First-principles data

Within DFT (PBEsol), Mo4CrSi3 (space group I4/mcm) (+1% biaxial strain in the (100) plane) is found to have a density of states within about 0.4 eV of the Fermi level of 0.717 states/eV per atom, an energy relative to the unstrained cell of 3.836 meV/atom and a mean in-plane stress, positive in tension of 4.476 GPa. trigonal iron thiogallate (FM state) was studied in DFT-LDA, where its density of states within about 0.4 eV of the Fermi level equals 0.583 states/eV per atom, its spin polarisation near the Fermi level equals -57.10 % and its largest spin moment on one atom equals 3.083 μB. TaW₂ReS₈ (space group Cm) was studied in r2SCAN-L, where its density of states within about 0.4 eV of the Fermi level equals 0.355 states/eV per atom. NbPd₆Cu (space group Amm2) (under biaxial strain of +1% in the (010) plane) was studied in DFT (r2SCAN), where its density of states within about 0.4 eV of the Fermi level equals 0.699 states/eV per atom, its energy relative to the unstrained cell equals 2.899 meV/atom and its mean in-plane stress, positive in tension equals 3.076 GPa. Within PBEsol+SOC, Fe2AgGa3 (space group P4/mmm) (spins ferromagnetic) is found to have a density of states within about 0.4 eV of the Fermi level of 0.810 states/eV per atom, a largest spin moment on one atom of 0.427 μB and a largest orbital moment on one atom, in size of 0.031 μB. Within mBEEF, Sn3Hf3C4Ge2 (space group P3m1) (at 1 GPa) is found to have a density of states within about 0.4 eV of the Fermi level of 0.323 states/eV per atom. Within DFT-LDA, HfZrTi₂Te₈ (space group P2/m) is found to have a density of states within about 0.4 eV of the Fermi level of 0.465 states/eV per atom. SbS₂ (space group Pa3̄) was studied in r2SCAN+D3(BJ), where its density of states within about 0.4 eV of the Fermi level equals 0.588 states/eV per atom and its energy relative to the C2/m structure equals 255.7 meV/atom. Within AM05, ZnCuAl4O8 (space group F-43m) is found to have a density of states within about 0.4 eV of the Fermi level of 0.259 states/eV per atom, a spin polarisation near the Fermi level of -63.65 % and a largest spin moment on one atom of 0.598 μB. PdNi₃ (space group Imm2) ((100)-layered antiferromagnetic order) was studied in DFT (r2SCAN), where its density of states within about 0.4 eV of the Fermi level equals 1.758 states/eV per atom and its largest spin moment on one atom equals 0.801 μB. Au₇In₂Ga₂ (space group C2/m) (15 GPa) was studied in hybrid DFT (HSE06), where its density of states within about 0.4 eV of the Fermi level equals 0.233 states/eV per atom. SrMnIrAs₂ (space group F222) (under uniaxial strain of -1.6% in the [001] direction) was studied in DFT (PBEsol), where its density of states within about 0.4 eV of the Fermi level equals 0.550 states/eV per atom, its largest spin moment on one atom equals 2.409 μB, its energy relative to the unstrained cell equals 0.754 meV/atom and its uniaxial stress, positive in tension equals -0.725 GPa. Within hybrid DFT (HSE06), NiPdZn₁₀ (space group Imm2) (+2.25% strain along [010], no Poisson relaxation) is found to have a density of states within about 0.4 eV of the Fermi level of 0.243 states/eV per atom, an energy relative to the unstrained cell of 3.862 meV/atom and a uniaxial stress, positive in tension of 3.813 GPa. Within optB88-vdW, RuPd₂NiSi₄ (space group Pm) is found to have a density of states within about 0.4 eV of the Fermi level of 0.272 states/eV per atom. Within DFT (PBEsol), NpSi (space group P2₁/m) (under biaxial strain of +1.5% in the (100) plane) is found to have a density of states within about 0.4 eV of the Fermi level of 2.288 states/eV per atom, a largest spin moment on one atom of 3.080 μB, an energy relative to the unstrained cell of 6.314 meV/atom and a mean in-plane stress, positive in tension of 3.057 GPa. Within HSE06+D3(BJ), Hf2Zr2NbS10 (space group P3m1) (at 2 GPa) is found to have a density of states within about 0.4 eV of the Fermi level of 0.132 states/eV per atom. Within DFT (PBEsol), Sr₂Bi₂S₇ (space group Imma) (remark: doubtful) is found to have a density of states within about 0.4 eV of the Fermi level of 0.235 states/eV per atom. V₃Se₄Te₂ (space group P3m1) ((112̄0)-layered antiferromagnetic order) was studied in r2SCAN+D3(BJ), where its density of states within about 0.4 eV of the Fermi level equals 0.584 states/eV per atom and its largest spin moment on one atom equals 1.135 μB. Ga₂AlNSb₂ (space group P3m1) was studied in hybrid DFT (HSE06), where its density of states within about 0.4 eV of the Fermi level equals 0.140 states/eV per atom. Within DFT (PBEsol), HfNb₃O₈ (space group R3̄m) (+2% (0001) biaxial strain, out-of-plane dimension fixed) is found to have a density of states within about 0.4 eV of the Fermi level of 0.652 states/eV per atom, an energy relative to the unstrained cell of 15.24 meV/atom and a mean in-plane stress, positive in tension of 11.40 GPa. NbW₂MoS₈ (space group Pmm2) (strained +3.6% in shear between [001] and [100]) was studied in HSE06+D3(BJ), where its density of states within about 0.4 eV of the Fermi level equals 0.187 states/eV per atom. Within AM05, Ta₄MoRuC₂N₄ (space group Cm) (under biaxial strain of +1.5% in the (001) plane) is found to have a density of states within about 0.4 eV of the Fermi level of 0.443 states/eV per atom, an energy relative to the unstrained cell of 6.995 meV/atom and a mean in-plane stress, positive in tension of 6.356 GPa. Within AM05, LaNi3PtIn6 (space group Amm2) is found to have a density of states within about 0.4 eV of the Fermi level of 0.462 states/eV per atom. V10CuAu (space group C2/m) (+3% shear strain between [010] and [100]) was studied in DFT (r2SCAN), where its density of states within about 0.4 eV of the Fermi level equals 1.019 states/eV per atom, its energy relative to the unstrained cell equals 2.471 meV/atom and its shear stress equals 1.986 GPa. CeAs5 (space group P21/m) (at 4.5 GPa) was studied in HISS, where its density of states within about 0.4 eV of the Fermi level equals 0.151 states/eV per atom and its largest spin moment on one atom equals 0.974 μB. Au₈Ag₃ (space group C2/m) (under biaxial strain of -3% in the (001) plane) was studied in vdW-DF-cx, where its density of states within about 0.4 eV of the Fermi level equals 0.258 states/eV per atom, its energy relative to the unstrained cell equals 16.05 meV/atom and its mean in-plane stress, positive in tension equals -5.207 GPa. Within DFT (PBEsol), L12 Ni₃Ge is found to have a density of states within about 0.4 eV of the Fermi level of 0.678 states/eV per atom. Within hybrid DFT (HSE06), HfZrCo₂B₆ (space group C2/m) is found to have a density of states within about 0.4 eV of the Fermi level of 0.130 states/eV per atom. Within DFT (PBEsol), NbTaTi₂O₈ (space group C222) is found to have a density of states within about 0.4 eV of the Fermi level of 0.611 states/eV per atom, a spin polarisation near the Fermi level of 41.74 % and a largest spin moment on one atom of 0.454 μB. Within TASK, Cu2InO4 (space group I41/a) (remark: doubtful: the average over energy may be far from the value at the Fermi level itself, and can even change the other way) is found to have a density of states within about 0.4 eV of the Fermi level of 0.287 states/eV per atom. Zr2Ta4Mo2Si3Ge (space group C2) was studied in N12, where its density of states within about 0.4 eV of the Fermi level equals 0.715 states/eV per atom. Within LAK, TaNbW2Co8 (space group P3m1) is found to have a density of states within about 0.4 eV of the Fermi level of 1.339 states/eV per atom.